Computed values

DFT-LDA predicts that Sc2Se4Sn (space group R-3m, rhombohedral) has a conduction-band effective mass of 1.17 m_e.
HLE17 predicts that RuTi2O6 (space group P312) (on the lattice of TaTi2O6) has a density of states within about 0.2 eV of the Fermi energy of 0.333 states/eV per atom, a spin polarisation in the vicinity of the Fermi level of -100 % and a largest local magnetic moment (spin contribution) of 1.437 μ_B.
r²SCAN gives Cu2SnSiP4 (space group I-4) a calculated density of 4.281 g cm⁻³, a mean NN distance of 2.293 Å, a unit-cell edge length a of 5.377 Å, a unit-cell parameter c of 10.67 Å and a Cu-site bond length averaged over the 4 nearest neighbours of 2.266 Å.
GGA-PBEsol predicts that Co6In5Al (space group Cmmm) has a magnetic moment per atom of 0.1 μB per atom.
GGA-PBEsol gives CoMgNi3O8 (space group R-3m, rhombohedral) ((11-20) in-plane biaxial strain of +3%) a density of states within about 0.4 eV of the Fermi energy of 0.680 states/eV per atom, a ΔE vs. the undeformed cell of 11.60 meV/atom and a mean in-plane stress (negative in compression) of 5.926 GPa.
PBEsol+DMFT gives C2TaTi3Tl2 (space group P3m1, trigonal) (at 6 GPa) a maximum long-time d-shell magnetic moment in the paramagnetic phase of 0.084 μ_B, a highest instantaneous on-site magnetic moment of the d electrons of 1.565 μ_B and an effective mass enhancement of 1.078.
optB86b-vdW predicts that Al4CoIrRh (space group Amm2, orthorhombic) ((001) in-plane biaxial strain of -2%) has a calculated energy band gap of 0.0 eV.
mBEEF predicts that PuF3 (plutonium trifluoride) (space group P6_3/mmc, hexagonal) has a largest local magnetic moment (spin contribution) of 5.048 μ_B.
HSE gives B5N4Sb (space group Imm2) (on the lattice of B5N4As) a calculated energy band gap of 0.0 eV.
r²SCAN gives HfAlGe (space group Cmcm) a density of states within about 0.2 eV of the Fermi energy of 0.404 states/eV per atom.
HSE gives KRhSe2 (space group R-3m, rhombohedral) (uniaxial [0001] strain of -2%) a cell volume per atom of 22 Å3/atom.
WC predicts that ordered Ba0.5Sr0.5Al2O4 (space group P-31m, trigonal) has a conduction-band effective mass of 0.39 m_e.
r²SCAN predicts that CPbTa3 (space group Cmcm, orthorhombic) has a density of states within about 0.2 eV of the Fermi energy of 0.525 states/eV per atom, a Hill shear modulus of 60.37 GPa, a Hill Young's modulus EH of 158.6 GPa, a VRH Poisson's ratio of 0.314, an aggregate compressional wave velocity VP of 3.869 km/s and a transverse elastic wave velocity in the polycrystal of 2.015 km/s.
r²SCAN predicts that CrFe2Ru (space group P4mm, tetragonal) (remark: not the ground state) has a density of states within about 0.2 eV of the Fermi energy of 0.773 states/eV per atom, a mean carrier speed at the Fermi energy of 2.479 10⁵ m/s, a spin polarisation in the vicinity of the Fermi level of 26.95 % and a largest local magnetic moment (spin contribution) of 2.925 μ_B.
HSE gives ordered Ga0.2Al0.8As0.4Sb0.6 (space group I-4m2, tetragonal) ((001) in-plane biaxial strain of -1.5%) a unit-cell edge length a of 4.161 Å, a unit-cell parameter c of 30.28 Å, a calculated density of 4.389 g cm⁻³, a mean NN distance of 2.560 Å, a shortest bond length from As to its first coordination sphere of 2.490 Å and a longest center-to-vertex distance in the As coordination polyhedron of 2.499 Å.
TPSS predicts that ordered Sn0.5Ge0.5O2 (space group Cmmm, orthorhombic) (+2.4% (100) biaxial strain, out-of-plane dimension fixed) has an orientationally averaged effective hole mass (harmonic average) of 1.473 m_e, a ΔE vs. the undeformed cell of 14.45 meV/atom and a mean in-plane stress (negative in compression) of 11.44 GPa.